Calculated properties

With PET-OMat-S (machine-learned potential), we obtain for an atomically thin sheet of La$_2$TeI$_2$ [R$\bar{3}$m] (1-layer-thick film) (remark: doubtful: it includes the strain energy of another functional's geometry) an E$_f$ of -1.6 eV atom⁻¹.
With SCAN, we obtain for the (1 0 0) surface plane of Lu$_2$Pd$_2$In [P4/mbm] (d$_{slab}$ = 11.3 Å) (remark: doubtful) a density of states within about 0.2 eV of the Fermi energy of 0.504 states/eV per atom.
Calculations on B3 AlP with B3LYP yield a calculated widest band gap in the vicinity of the Fermi level of 3.056 eV and a calculated E$_{gap}$ (HOMO-LUMO) of 3.056 eV. In the lab, it shows a band gap of 2.52 eV.
Calculations on the (1 0 0) surface plane of TiPtSi$_2$ [Pmn2$_1$] (d$_{slab}$ = 6.1 Å) with DFT-LDA yield a vacuum work function of 4.8 eV.